Simulation summary

Ta (tantalum) (P4₂/mnm, no. 136), interstitial Mn (Mnᵢ) diffusion
functional: r²SCAN
Bader charge of Mn (at the transition state): -1.05 e
magnetic moment of Mn (at the transition state): 0 μB
relaxation volume (at the transition state): 15.2 Å³
shortest Mn-Ta distance (at the transition state): 2.15 Å

interstitial Mn in amorphous InGaZnO₄, charge +4 e, most stable site in each amorphous cell, cell-averaged
functional: r²SCAN
remark: a learned potential made the glass
Bader charge of Mn: 1.99 e
net spin moment: 3 μB

extra Mn atom in porous organosilicate glass (SiCOH) with two methyl groups to three Si, charge: 0, configurational average over supercells
functional: r²SCAN
remark: the glass is a bond-switching model
Bader charge of Mn (at the start of migration): 1.20 e
net spin moment (at the start of migration): 5 μB
distance from Mn to its nearest atom (at the start of migration): 1.68 Å
strain energy of the glass (at the start of migration): 5.19 eV

Ni2Si (Pnma), Mn migration by the interstitial mechanism, axes b < a < c
functional: r²SCAN
Bader charge of Mn (in the lowest state): 0.74 e
magnetic moment of Mn (in the lowest state): 3.34 μB
relaxation volume (in the lowest state): 21.9 Å³
shortest Mn-Si distance (in the lowest state): 2.45 Å
shortest Mn-Ni distance (in the lowest state): 2.59 Å